Calculated properties

| compound | system | theory | remark | initial-state Hf 4f binding energy shift due to the defect, for a single atom 2.1 Å from the defect centre [eV] | initial-state Hf 4f binding energy shift due to the defect, for a single atom 2.2 Å from the defect centre [eV] | initial-state O 1s binding energy shift due to the defect, for a single atom 2.6 Å from the defect centre [eV] | initial-state O 1s binding energy shift due to the defect, for a single atom 2.7 Å from the defect centre [eV] | initial-state O 1s binding energy shift due to the defect, for a single atom 2.9 Å from the defect centre [eV] | initial-state S 2p binding energy shift due to the defect, for a single atom 2.9 Å from the defect centre [eV] |
|---|---|---|---|---|---|---|---|---|---|
| amorphous HfO2 on monolayer MoS2 | O vacancy with added F (charge +1; 1.0 Å into the amorphous HfO2 from the interface; nearest its centre are F at 0.0 Å, Hf at 2.1 Å and Hf at 2.2 Å) in a stack | PBEsol on HSE06+D3(BJ) geometries | atoms' shifts narrowly missed their lab check; one small model of the interface | 0.67 | 0.60 | 0.35 | 0.36 | 0.35 | 0.11 |